First-principles data

With r2SCAN+D3(BJ), we obtain for a 2D sheet of SbP [#2] (1 layer) (remark: doubtful) a work function φ of 4.55 eV. With DFT-PBEsol, we obtain for the (010) surface of SrCa3Zn [Cm] (6.2 Å film) a work function φ of 2.81 eV. With r2SCAN+D3(BJ), we obtain for a (101) slab of CaCu4Zn4 [#87] (15.1 Å film) a work function φ of 4.23 eV. Calculations on a (100) film of Zr3Ga3Al (about 10 Å thick (on the ordered crystal's own axes), with Cd for the outermost Al) with DFT (LDA) yield a work function φ of 4.12 eV. With HSE03, we obtain for a (100)-cut slab of Y2HfGa2 (about 14 Å thick (on the ordered crystal's own axes)) a work function φ of 3.23 eV. With DFT-PBEsol, we obtain for a (100) slab of AgCu2Al2 [#127] (3.6 Å film) a work function φ of 4.15 eV. Calculations on a 2D sheet of ZnSnO3 [#160] (3 layers) with PBEsol+D3 (remark: doubtful) yield a work function φ of 5.36 eV. With DFT (r2SCAN), we obtain for a (100) slab of SnAs [#107] (7.9 Å film) a work function φ of 4.67 eV. Calculations on a (001) slab of Ti3V2N4 [#12] (6.2 Å film) with DFT (LDA) yield a work function φ of 4.01 eV. Calculations on a (101) slab of CaAg4Zn2 [#139] (12.5 Å film) with vdW-DF-cx yield a work function φ of 3.94 eV. With hybrid DFT (HSE06), we obtain for a (110) slab of MgScZnIn [#216] (7.2 Å film) a work function φ of 4.09 eV. Calculations on a (110) slab of SrLa5In4 [#123] (8.3 Å film) with optPBE-vdW yield a work function φ of 3.24 eV. Calculations on a neutral Ta monovacancy in a sheet of Ta3CSe3 (28-atom cell) with hybrid DFT (HSE06) (remark: doubtful) yield a work function φ of 5.12 eV. With r2SCAN+SOC, we obtain for a (0001) slab of Mg4PdAu2 [#166] (21.9 Å film) a work function φ of 3.41 eV. Calculations on a (110) slab of Ta8Ni [#139] (13.5 Å film) with HSEsol yield a work function φ of 5.01 eV. With PBEsol+D3(BJ), we obtain for a (010) film of Mg3Ga2Al (about 7 Å thick ({001} on the underlying tetragonal axes), with In for the outermost Mg) a work function φ of 4.21 eV. With DFT (LDA), we obtain for the (10-10) surface of Hf2VC3 [P-3m1] (5.5 Å film) a work function φ of 3.78 eV. With DFT-PBEsol, we obtain for a (11-20) slab of RuPt [#166] (6.8 Å film) a work function φ of 4.99 eV. With hybrid DFT (HSE06), we obtain for a (110) slab of Ni2CuAl3 [#123] (8.2 Å film) a work function φ of 4.78 eV. Calculations on a (110) slab of Y3ScAg2 [#123] (7.5 Å film) with hybrid DFT (HSE06) yield a work function φ of 3.08 eV. With DFT (r2SCAN), we obtain for the (10-10) surface of HfCuZn [P-62m] (17.5 Å film) a work function φ of 3.96 eV. Calculations on a (101) slab of La4YAu5 [#123] (14.4 Å film) with r2SCAN+SOC yield a work function φ of 3.29 eV. Calculations on the (100) surface of Zr2ZnAl [I4/mmm] (6.4 Å film) with DFT-PBEsol yield a work function φ of 3.72 eV. With SCAN, we obtain for the (100) surface of HfTiB4 [I-4m2] (9.5 Å film) a work function φ of 4.65 eV. Calculations on Ta substituting for Hf (site 2 of 2) in a sheet of Hf3Ti2Se10 (1 in 6) with DFT-PBEsol yield a work function φ of 5.16 eV. With DFT (r2SCAN), we obtain for a (10-10) slab of PdNiF6 [#148] (5.7 Å film) a work function φ of 7.87 eV. With SCAN+rVV10, we obtain for a (111)-cut slab of Mg3Ga (about 12 Å thick, with Y for the outermost Ga) a work function φ of 2.96 eV. Calculations on a neutral Ni monovacancy in a sheet of NiTeS (36-atom cell) with r2SCAN+rVV10 (remark: doubtful) yield a work function φ of 4.48 eV. With optB88-vdW, we obtain for a (110)-cut slab of Hf2RhZn (about 9 Å thick, with Cu for the outermost Rh) a work function φ of 4.48 eV. Calculations on the (100) surface of BaMgAgGe2 [I-4m2] (6.8 Å film) with DFT-PBEsol yield a work function φ of 3.59 eV. With hybrid DFT (HSE06), we obtain for a (100) slab of NbSi2C3 [#44] (9.4 Å film) a work function φ of 4.12 eV. Calculations on a 2D sheet of NbSnSe4 [#12] (1 layer) with r2SCAN+D3(BJ) (remark: doubtful) yield a work function φ of 5.48 eV.